DFT results

crystal	system	theory	remark	isotropic hyperfine parameter A_iso of ¹⁴N [MHz]	axial part b of the ¹⁴N hyperfine interaction (A∥ = a_iso + 2b) [MHz]
2H-AlN	W(Al) defect, charge +2, spin 1/2, about Cs symmetry, nucleus: N with 1 W at 1.96 Å and 3 Al at 1.96 Å, 1.96 Å from the atom with the most spin	r2SCAN on HSE06 geometries	in a test radical the isotropic part was over 25% off the all-electron value	0.65	3.25